Calculated properties

Crystal & Space group & System & Functional & Remark & Defect formation energy [eV] \\
\hline
orthorhombic VRuCoPt & Pmmm & neutral ruthenium antisite on the vanadium site (Ru(V)), 32-site supercell, all Δμ = 0 relative to the elemental phases & GGA-PBEsol & - & 2.0 \\
orthorhombic MgScPt4Si2 & Amm2 & neutral scandium antisite on the platinum site (ScPt) (site 1 of 2), 24-site supercell, all Δμ = 0 relative to the elemental phases & PET-OMat-S (machine-learned potential) & - & 1.0 \\
orthorhombic BaCaZnS3 & Cmcm & neutral calcium antisite on the barium site (CaBa), 36-site supercell, all Δμ = 0 relative to the elemental phases & r²SCAN & - & 0.9 \\
monoclinic Hf6TiC5N2 & Cm & neutral missing hafnium atom (VHf) (site 6 of 6), 42-site supercell, all Δμ = 0 relative to the elemental phases & optB86b-vdW & doubtful: it includes the strain energy of another functional's geometry & 6.8 \\
tetragonal LaTiSb2 & P4/nmm & neutral titanium antisite on the lanthanum site (TiLa), 32-site supercell, all Δμ = 0 relative to the elemental phases & r²SCAN & - & 3.4 \\
monoclinic HfTa7C8 & P2/m & neutral missing tantalum atom (VTa) (site 2 of 5), 32-site supercell, all Δμ = 0 relative to the elemental phases & r²SCAN & - & 4.0 \\
Y3In4 & R-3 & neutral B interstitial, 28-atom cell, Y-rich & MACE-MPA-0 (machine-learned potential) & - & 1.3 \\
trigonal ordered Cs0.5K0.5CdP & P-3m1 & neutral cesium antisite on the potassium site (CsK), 24-site supercell, all Δμ = 0 relative to the elemental phases & MACE-MPA-0 (machine-learned potential) & - & 0.3 \\
Ga6P2AsSb3 & P1 & neutral Ga vacancy (site 1 of 6), 24-atom cell, from the pure elements & WC & doubtful: it includes the strain energy of another functional's geometry & 2.6 \\
cubic Nb11W5 & Pm-3m & neutral interstitial carbon (C(i)), W-rich environment, 32 atoms per supercell & HSE & doubtful: it includes the strain energy of another functional's geometry & -0.9 \\
tetragonal Ag7Al & P4/mmm & neutral missing silver atom (VAg) (site 3 of 4), Ag-rich environment, 32 atoms per supercell & GGA-PBEsol & - & 1.0 \\
triclinic ordered Ta0.5Nb0.5VO5 & P1 & neutral missing vanadium atom (Va(V)) (5-fold site), 28-site supercell, all Δμ = 0 relative to the elemental phases & HSE & doubtful & 12.0 \\
trigonal ordered In0.25Al0.75P0.25As0.75 & P3m1 & neutral interstitial hydrogen (H(i)), 48-site supercell, all Δμ = 0 relative to the elemental phases & GGA-PBEsol & - & 1.8 \\
CaPd2SiP & I4mm & neutral Si-on-Pd antisite, 25-atom cell, from the pure elements & SevenNet-l3i5 (machine-learned potential) & - & 1.5 \\
cubic ScTiIrNi & F-43m & neutral missing scandium atom (VSc), 32-site supercell, all Δμ = 0 relative to the elemental phases & MACE-MPA-0 (machine-learned potential) & - & 2.3 \\
Pt2NiSi4 & R-3m & neutral Si vacancy (9-fold site), 28-atom cell, from the pure elements & GGA-PBEsol & - & 2.0 \\